Calculated properties

Q: What does r2SCAN+rVV10//rev-vdW-DF2 give for loss of a C atom from CCH2CHCCCHCHC* to the Ir(100) surface, leaving CH2CHCCCHCHC* + C* (remark: the same calculation in rev-vdW-DF2 missed its lab check)?
A: The activation energy from the adsorbed reactant is 1.72 eV.

Task: estimate the RPBE//rev-vdW-DF2 result for the reaction RhCp(CO)2* → Rh(cyclo[CCHCHCHCH])(CO)2* + H* on Rh(211) precovered with 7.9 O per nm² (1.78 nm² surface supercell) (remark: the layer rearranges into a higher form than its reference, and a lower one may exist; an adsorbate's ring lies on the surface, and has nearly left its metal; the reactant is unbound in this method, so this means little).
Answer: activation energy from the adsorbed reactant 1.01 eV

Q: What does rev-vdW-DF2 give for the reaction Ru(CH2CHCHCH2)(PhEt)* → Ru(CH2CHCCH2)(PhEt)* + H* on Ru(10-15) precovered with 11.8 H per nm² (1.69 nm² cell, PhEt: ethylbenzene) (remark: this method missed its lab check on clean surfaces' barriers; an adsorbate's ring lies on the surface, and has nearly left its metal)?
A: The activation energy from the adsorbed reactant is 0.80 eV.